When a polar o-phase (Pca21) ZrO₂ (001) film with 8 layers of metal ions and vacuum on both sides (polar axis along c, clean surfaces, labeled by the as-cut polarization) is calculated with r2SCAN+rVV10 (remark: not checked against measurements; the film left that phase as it relaxed, and what it became depends on the search), the ⟨q_Bader⟩ of cations in cation layer 7 (numbered from the surface that P points to) is 2.66 e and the ⟨q_Bader⟩ of cations in cation layer 8 (numbered from the surface that P points to) is 2.60 e.
We ran r2SCAN+rVV10 on a polar o-phase (Pca21) Hf₀.₅Zr₀.₅O₂ (011) film with 12 layers of metal ions and vacuum on both sides (polarization along c, alternating Hf and Zr planes, 1 F⁻ adsorbed on the positive surface and as many O replaced by F on the negative surface per 37 Å² cell) (remark: not checked against measurements) and found that its ⟨q_Bader⟩ of cations in cation layer 7 (numbered from the surface that P points to) is 2.67 e, its ⟨q_Bader⟩ of cations in cation layer 8 (numbered from the surface that P points to) is 2.67 e, its ⟨q_Bader⟩ of cations in cation layer 9 (numbered from the surface that P points to) is 2.67 e, its ⟨q_Bader⟩ of cations in cation layer 10 (numbered from the surface that P points to) is 2.67 e, its ⟨q_Bader⟩ of cations in cation layer 11 (numbered from the surface that P points to) is 2.69 e and its ⟨q_Bader⟩ of cations in cation layer 12 (numbered from the surface that P points to) is 2.62 e.
We ran r2SCAN+rVV10 on a polar o-phase (Pca21) HfO₂ (101) film with 10 layers of metal ions and vacuum on both sides (polar axis: c, adsorbates: none) (remark: not checked against measurements; it may have no barrier to the lower form; only metastable) and found that its ⟨q_Bader⟩ of cations in cation layer 7 (numbered from the surface that P points to) is 2.66 e, its ⟨q_Bader⟩ of cations in cation layer 8 (numbered from the surface that P points to) is 2.67 e, its ⟨q_Bader⟩ of cations in cation layer 9 (numbered from the surface that P points to) is 2.64 e and its ⟨q_Bader⟩ of cations in cation layer 10 (numbered from the surface that P points to) is 2.59 e.